HSE06 ΔSCF on r2SCAN geometries gives an In atom (with a share of the trapped electrons; neighbours O at 2.20, 2.23 and 2.25 Å; nearest metal Zn at 2.69 Å; 4.03 Å from the defect) at interstitial H (charge -1; as a hydroxyl; nearest metals Zn at 2.5 Å, Ga at 2.8 Å, In at 2.9 Å, Zn at 3.0 Å and Ga at 3.1 Å) in amorphous InGaZnO4 (cooled at 270 K/ps) (remark: not checked against measurements; a learned potential made the glass; metals trap two of the electrons, and in HSE06 such forms are almost never as stable as charge +1; includes a lasting rearrangement of the glass; without the cell's charged background, about 0.2 eV higher per unit of positive charge) an In 3d XPS binding energy shift vs. the mean over In atoms in the defect-free film of -0.28 eV.
r2SCAN ΔSCF predicts that an In atom (neighbours O at 2.09, 2.14, 2.16, 2.16, 2.29 and 2.33 Å; nearest metal Zn at 2.99 Å) in amorphous oxide with a metal composition of In:Ga:Zn = 4:2:3 (undefected host, quenched structure no. 3) (remark: not checked against measurements; a learned potential made the glass) has an In 3d XPS binding energy shift vs. the mean over In atoms in the defect-free film of -0.41 eV.
r2SCAN ΔSCF predicts that a Ta atom occupying an In lattice site (Ta_In) in cubic In2O3 (charge +2, on the In site with 6 O at 2.13 to 2.23 Å, atom: In with 6 O at 2.15 to 2.31 Å, 3.4 Å from the defect) (remark: such values missed their lab check, which had only other elements) has an In 3d core-level shift relative to the same site in the perfect crystal of 0.85 eV, an In 3d core-level shift with respect to the site-averaged pristine bulk value of 0.81 eV, an initial-state term of ΔEB(In 3d) (defective minus perfect crystal, same site) of 0.86 eV and a final-state contribution to the In 3d core-level shift relative to the same site in the perfect crystal of -0.01 eV.
LAK ΔSCF on r2SCAN geometries predicts that an In atom (neighbours O at 2.10, 2.12, 2.13, 2.20 and 2.23 Å; nearest metal Zn at 2.87 Å; 2.47 Å from the defect) at interstitial H (charge +1; as a hydroxyl; nearest metals In at 2.5 Å, Zn at 2.6 Å, In at 2.8 Å, In at 2.8 Å and Zn at 2.8 Å) in amorphous oxide with a metal composition of In:Ga:Zn = 3:1:1 (remark: not checked against measurements; a learned potential made the glass; includes a lasting rearrangement of the glass; without the cell's charged background, about 0.2 eV higher per unit of positive charge) has an In 3d XPS binding energy shift vs. the mean over In atoms in the defect-free film of 0.32 eV.
HSE06 ΔSCF on r2SCAN geometries gives an In atom (neighbours O at 2.04, 2.09, 2.14 and 2.17 Å; nearest metal Zn at 3.25 Å; 2.22 Å from the defect) at an O vacancy (charge +2; the missing O was bonded to 2 In and 1 Ga; nearest metals In at 2.2 Å, Ga at 2.7 Å, Zn at 2.7 Å, In at 2.7 Å and Zn at 3.0 Å) in amorphous oxide with a metal composition of In:Ga:Zn = 2:1:1 (remark: not checked against measurements; a learned potential made the glass; without the cell's charged background, about 0.2 eV higher per unit of positive charge) an In 3d XPS binding energy shift vs. the mean over In atoms in the defect-free film of 0.92 eV.
r2SCAN ΔSCF predicts that an In atom (neighbours O at 2.05, 2.15, 2.16 and 2.30 Å; H at 1.85 Å; nearest metal In at 3.22 Å; 1.85 Å from the defect) at an O vacancy holding two H (charge 0; as two H on metals; the missing O was bonded to 2 In, 1 Ga and 1 Zn; nearest metals In at 2.1 Å, In at 2.1 Å, Ga at 2.3 Å, Zn at 2.8 Å and Ga at 3.3 Å) in amorphous In-Ga-Zn oxide (In:Ga:Zn = 3:1:2) (remark: not checked against measurements; a learned potential made the glass; includes a lasting rearrangement of the glass) has an In 3d XPS binding energy shift vs. the mean over In atoms in the defect-free film of 0.10 eV.
HSE06 ΔSCF on r2SCAN geometries predicts that the metal atom (of those within 4 Å) whose 1s level changes most at interstitial H (charge +1) in amorphous oxide with a metal composition of In:Ga:Zn = 5:1:3 (remark: not checked against measurements; a learned potential made the glass; without the cell's charged background, about 0.2 eV higher per unit of positive charge; some sites include a lasting rearrangement of the glass) has an In 3d binding energy minus its mean value in the defect-free film (averaged over 8 In sites) of 0.28 eV, an In 3d BE shift vs. the defect-free film's In mean (lowest of 8 In sites) of -0.15 eV, an Eb(In 3d, highest of 8 In sites) − Eb(In 3d, defect-free film mean) of 0.82 eV, a ΔEB(In 3d) relative to the In average in the defect-free film (mean of the 5 sites coordinated to 5 O) of 0.32 eV and a ΔEB(In 3d) relative to the In average in the defect-free film (mean of the 3 sites coordinated to 6 O) of 0.21 eV.
HSE06 ΔSCF on r2SCAN geometries gives an In atom (with a share of the trapped electrons; neighbours O at 2.05, 2.23, 2.37 and 2.63 Å; nearest metal In at 2.90 Å; 1.44 Å from the defect) at an O vacancy holding one H (charge -1; as H on metal; the missing O was bonded to 2 In and 1 Ga; nearest metals In at 1.4 Å, In at 1.8 Å, Ga at 2.3 Å, Zn at 3.4 Å and Zn at 3.4 Å) in amorphous oxide with a metal composition of In:Ga:Zn = 1:3:2 (remark: not checked against measurements; a learned potential made the glass; metals trap two of the electrons, and in HSE06 such forms are almost never as stable as charge +1; without the cell's charged background, about 0.2 eV higher per unit of positive charge) an In 3d XPS binding energy shift vs. the mean over In atoms in the defect-free film of -0.41 eV.
HSE06 ΔSCF gives an In atom (bonded to 4 O at 1.96 to 2.17 Å; 6.1 Å from the defect's centre; 0.3 Å into the amorphous SiO2 from the interface) at an O vacancy with added N (charge +4; spin moment 1 μB; 0.4 Å into the amorphous SiO2 from the interface) in a stack of amorphous InGaZnO4 capped with amorphous SiO2 (remark: atoms' shifts narrowly missed their lab check; one small model of the interface; the mean of any spin-split line; includes a wider rearrangement of the stack; atoms move off their sites; the passivant doesn't stay bonded at the defect) an EB(In 3d, with defect) − EB(In 3d, same atom without defect) of 1.69 eV.
HSE06 ΔSCF on r2SCAN geometries gives an In atom (neighbours O at 2.10, 2.16, 2.17 and 2.36 Å; H at 1.85 Å; nearest metal Zn at 2.96 Å; 1.85 Å from the defect) at an O vacancy holding one H (charge -1; as H on metal; the missing O was bonded to 3 In and 1 Zn; nearest metals In at 1.7 Å, In at 2.0 Å, In at 2.3 Å, In at 3.5 Å and In at 3.9 Å) in amorphous oxide with a metal composition of In:Ga:Zn = 10:1:1 (remark: not checked against measurements; a learned potential made the glass; it may ionize in a larger cell; metals trap two of the electrons, and in HSE06 such forms are almost never as stable as charge +1; without the cell's charged background, about 0.2 eV higher per unit of positive charge) an In 3d XPS binding energy shift vs. the mean over In atoms in the defect-free film of 0.19 eV.
LAK ΔSCF on r2SCAN geometries predicts that an In atom (with a share of the trapped electrons; neighbours O at 2.15, 2.19, 2.30 and 2.46 Å; nearest metal Zn at 2.64 Å; 4.89 Å from the defect) at interstitial H (charge -1; as a hydroxyl; nearest metals Zn at 2.1 Å, In at 2.4 Å, Zn at 2.5 Å, Zn at 2.6 Å and Zn at 2.9 Å) in amorphous In-Ga-Zn oxide (In:Ga:Zn = 5:1:6) (remark: not checked against measurements; a learned potential made the glass; the structure isn't a minimum in HSE06; it may ionize in a larger cell; metals trap two of the electrons, and in HSE06 such forms are almost never as stable as charge +1; includes a lasting rearrangement of the glass; without the cell's charged background, about 0.2 eV higher per unit of positive charge) has an In 3d XPS binding energy shift vs. the mean over In atoms in the defect-free film of -0.64 eV.
LAK ΔSCF on r2SCAN geometries gives an In atom (with a share of the trapped electrons; neighbours O at 2.15, 2.21, 2.23, 2.24 and 2.30 Å; nearest metal In at 2.90 Å; 4.12 Å from the defect) at interstitial H (charge -1; as a hydroxyl; nearest metals In at 2.6 Å, In at 2.6 Å, In at 2.7 Å, Ga at 2.8 Å and In at 2.8 Å) in amorphous oxide with a metal composition of In:Ga:Zn = 2:2:1 (remark: not checked against measurements; a learned potential made the glass; it may ionize in a larger cell; metals trap two of the electrons, and in HSE06 such forms are almost never as stable as charge +1; without the cell's charged background, about 0.2 eV higher per unit of positive charge) an In 3d XPS binding energy shift vs. the mean over In atoms in the defect-free film of -0.61 eV.
HSE06 ΔSCF on r2SCAN geometries predicts that an In atom (with a share of the trapped electrons; neighbours O at 2.10, 2.10, 2.12 and 2.13 Å; nearest metal In at 2.93 Å; 2.44 Å from the defect) at an O vacancy (charge 0; the missing O was bonded to 2 In and 1 Ga; nearest metals In at 2.0 Å, In at 2.4 Å, Ga at 2.6 Å, Zn at 3.1 Å and In at 3.8 Å) in amorphous oxide with a metal composition of In:Ga:Zn = 1:1:2 (remark: not checked against measurements; a learned potential made the glass) has an In 3d XPS binding energy shift vs. the mean over In atoms in the defect-free film of -0.78 eV.
HSE06 ΔSCF on r2SCAN geometries predicts that an In atom (neighbours O at 2.06, 2.10, 2.10, 2.11 and 2.45 Å; nearest metal Ga at 3.01 Å; 2.39 Å from the defect) at an O vacancy (charge +2; the missing O was bonded to 3 In and 1 Ga; nearest metals In at 2.2 Å, In at 2.3 Å, In at 2.4 Å, Ga at 2.4 Å and In at 3.1 Å) in amorphous oxide with a metal composition of In:Ga:Zn = 4:1:1 (remark: not checked against measurements; a learned potential made the glass; without the cell's charged background, about 0.2 eV higher per unit of positive charge) has an In 3d XPS binding energy shift vs. the mean over In atoms in the defect-free film of 0.67 eV.
HSE06 ΔSCF on r2SCAN geometries gives an In atom (with a share of the trapped electrons; neighbours O at 2.08, 2.09, 2.34 and 2.46 Å; nearest metal Ga at 2.62 Å; 2.65 Å from the defect) at interstitial H (charge -1; as a hydroxyl; nearest metals Zn at 2.4 Å, Zn at 2.5 Å, In at 2.6 Å, In at 2.6 Å and In at 2.7 Å) in amorphous oxide with a metal composition of In:Ga:Zn = 2:1:3 (remark: not checked against measurements; a learned potential made the glass; metals trap two of the electrons, and in HSE06 such forms are almost never as stable as charge +1; includes a lasting rearrangement of the glass; without the cell's charged background, about 0.2 eV higher per unit of positive charge) an In 3d XPS binding energy shift vs. the mean over In atoms in the defect-free film of -0.02 eV.